Computed values

CaBi2O4 [C2/m, monoclinic], (001) face, 12.2 Å film by r2SCAN+rVV10 → electron affinity χ 3.40 eV